Calculations on a complex of a Ca-on-Ga substitution and a Mn-on-Ga substitution in α-GaN (charge -1, spin 2, about Cs symmetry, nucleus: Ca with 4 N at 2.22 to 2.26 Å, part of the defect, 3.15 Å from the atom with the most spin) with DD-PBE0 on HSE06 geometries (remark: the isotropic part lacks core polarization) yield an A_iso(⁴³Ca) of -0.05 MHz and an anisotropic ⁴³Ca hyperfine constant b (A∥ = a + 2b) of -0.16 MHz.